At the rev-vdW-DF2 level, I adsorbed at the Ni termination of δ-Ni2Si(100) (b < a < c axis convention) in the presence of 5.7 pre-adsorbed CO per nm² (slab cell with a surface area of 1.05 nm²) (remark: the layer rearranges into a higher form than its reference, and a lower one may exist) shows a sum of net atomic Bader charges over the adsorbate of -0.22 e, an adsorption-induced work function change of -0.06 eV and a top harmonic vibrational frequency of the adsorbed species of 126 cm-1.
According to rev-vdW-DF2, CH3 adsorbed on Rh(211) with a precoverage of 2.8 CH2CHCH2 nm⁻² (slab cell with a surface area of 1.07 nm²) has a sum of net atomic Bader charges over the adsorbate of -0.23 e, an adsorption-induced work function change of -0.10 eV and a top harmonic vibrational frequency of the adsorbed species of 2998 cm-1.
According to rev-vdW-DF2, Ir(acac)3 adsorbed on Ir(211) precovered with 5.5 CH3 per nm² (1.82 nm² cell, acac: acetylacetonate) has a sum of net atomic Bader charges over the adsorbate of -0.03 e, an adsorption-induced work function change of -1.02 eV and a top harmonic vibrational frequency of the adsorbed species of 3111 cm-1.
At the r2SCAN+rVV10 level, SiMe3Cl adsorbed on bare Ru(10-10) (coverage 1.09 per nm², intact) (remark: at best metastable, as a reacted form is lower in r2SCAN+rVV10) shows an adsorbate charge state from Bader charge analysis (net charge, electron gain negative) of 0.01 e and a work function change upon adsorption of -1.39 eV.
According to rev-vdW-DF2, RuO4 adsorbed on Ru/Si-terminated CsCl-type RuSi(110) precovered with 14.4 Si per nm² (0.97 nm² cell) (remark: the surface itself rearranges; the layer rearranges into a higher form than its reference, and a lower one may exist; it may split as it lands) has a sum of net atomic Bader charges over the adsorbate of -5.31 e, an adsorption-induced work function change of 0.60 eV and a top harmonic vibrational frequency of the adsorbed species of 720 cm-1.
According to rev-vdW-DF2, AlI3 on Al-terminated Al3Ti(110) with 17.1 preadsorbed Al atoms per nm² (slab cell with a surface area of 1.4 nm²) (remark: the surface itself rearranges) has a sum of net atomic Bader charges over the adsorbate of -0.94 e, an adsorption-induced work function change of 0.41 eV and a top harmonic vibrational frequency of the adsorbed species of 342 cm-1.
At the rev-vdW-DF2 level, SiH3SiH2SiH2* on CH3-precovered Si-terminated t-WSi2(112) (4.8 CH3 per nm²) (slab cell with a surface area of 1.24 nm²) shows a sum of net atomic Bader charges over the adsorbate of -0.20 e, an adsorption-induced work function change of 0.39 eV and a top harmonic vibrational frequency of the adsorbed species of 2153 cm-1.
According to rev-vdW-DF2, MoO2(acac)2 adsorbed on Mo(321) precovered with 5.4 Si per nm² (1.67 nm² cell, acac: acetylacetonate) has a sum of net atomic Bader charges over the adsorbate of -1.65 e, an adsorption-induced work function change of -0.97 eV and a top harmonic vibrational frequency of the adsorbed species of 3126 cm-1.